DFT results

Tm4RhIn in F-43m was studied in DFT (r2SCAN), where its D_calc equals 9.88 g/cm³, its E_compound − E_competing phases equals -12 meV/atom and its Fermi-level density of states equals 0.37 per eV per atom.
Within DFT (r2SCAN), Ni4OsPt10Zn in P4/mmm, #123 is found to have a maximum local moment m_max of 1.16 μ_B, a net magnetization of 0.26 T and an unsigned degree of spin polarisation at EF of 42 %.
Within DFT (r2SCAN), aluminium antimonate in I41md, #109 is found to have a G of 131 GPa and a Young modulus of 328 GPa.
HgRh2S4 in Fd-3m, #227 was studied in DFT (r2SCAN), where its average volume per atom equals 19.0 Å³/atom.
hexagonal Dy(OH)3 in P63/m was studied in hybrid DFT (HSE06) (remark: 4f levels left out), where its calculated Eg equals 5.54 eV.
Within r²SCAN+U, BeV2O6 in P43212, #96 is found to have a D_calc of 2.21 g/cm³ and an E_compound − E_competing phases of 19 meV/atom.
Within hybrid DFT (HSE06), ZnGaAlGeP4 in I-4 is found to have a calculated Eg of 1.98 eV.
Cs10Ge4Te3 in P-42m, #111 was studied in r²SCAN+rVV10, where its magnetic moment equals 0.00 μ_B/atom.
A (311)-oriented surface of LaCu4Ag in F-43m, #216 was studied in DFT (r2SCAN), where its surface energy γ equals 1.25 J m-2.
Within RPBE, a (100)-oriented surface of Y2ScS4 in I4/mmm, #139 is found to have a RPBE Ead(CO) of -0.44 eV.
PmAlO3 in R-3c, #167 was studied in DFT (r2SCAN) (remark: 4f levels left out), where its calculated Eg equals 5.05 eV.
Within DFT (r2SCAN), Hf4Co7Sn4 in P-43m, #215 is found to have a G of 85 GPa and a Young modulus of 217 GPa.